First-principles data

crystal, space group, method, work function [eV]
(101)-oriented TmNb2Al4 surface, I4/mmm, r²SCAN+rVV10, 4.57